Al$_4$Ba$_2$Si$_3$As (space group P-4m2, No. 115) by PET-MAD-S 1.6 (machine-learned potential) => second-order elastic constant C$_{44}$ 37.30 GPa, Poisson's ratio (Hill) 0.339, v$_L$ (polycrystal) 4.673 km/s, aggregate shear-wave velocity V$_S$ 2.305 km/s, θ$_D$ from elastic constants 274.6 K